Computed values

crystal; space group; theory; bulk modulus [GPa]
RuLa2; Pnma, #62; r2SCAN; 47
Sr2La6Cu7FeO20; Pm; r2SCAN+U; 148
Ir5Y2P2; P4/mmm, #123; r2SCAN; 202
FeAl3 (iron trialuminide); Cmcm, #63; r2SCAN; 112
MgCoRhSn; F-43m; r2SCAN; 134
Cu2VO7As; Cm, #8; r2SCAN; 58
Co5Ti4Mg; P4/mmm, #123; r2SCAN; 129
Al6Ir5; Immm, #71; r2SCAN; 215
Cu4NiMg5; P4/mmm, #123; r2SCAN; 80
Pt3Mn2Ta; P4/mmm, #123; r2SCAN; 201
AlZn3La; I4mm, #107; r2SCAN; 76
kappa-phase FeMo4Zr9; -; r2SCAN; 121